r²SCAN predicts that a substitutional fluorine impurity at the arsenic site in zinc-blende AsIn (neutral, F relaxed off the site, like an interstitial beside a vacancy) (remark: the host's gap nearly or wholly closes in this functional; rough, as a distortion around the defect is nearly unstable) has an on-site force constant of F (softest direction) of 0.9 eV/Å², an on-site force constant of F (intermediate direction) of 1.8 eV/Å² and an on-site force constant of F (stiffest direction) of 7.7 eV/Å².
GGA-PBEsol predicts that F on P's site in zinc-blende GaP (space group F-43m) (neutral, F relaxed off the site, like an interstitial beside a vacancy) (remark: rough, as an atom is too loosely held to be harmonic) has an on-site force constant of F (softest direction) of 1.2 eV/Å², an on-site force constant of F (intermediate direction) of 2.5 eV/Å² and an on-site force constant of F (stiffest direction) of 7.5 eV/Å².